Formula, Symmetry, Theory, Average volume per atom [Å3/atom]
monoclinic Ca2IrSb2, C2/m, r2SCAN+rVV10, 25
C16H8N6, P21/c, r2SCAN+rVV10, 11
tetragonal Zr3Si, I4/mmm, r2SCAN, 20
PaPuVO6, P-31c, r2SCAN, 14